First-principles data

- α-In₂Se₃-like monolayer In₂S₃, at -2% biaxial strain, in a form with sixfold metals and the middle anion centred (AbCaB), on the polar form's lattice: r²SCAN (remark: not checked against measurements) relative energy with respect to the polar structure -5.63 meV per 5-atom cell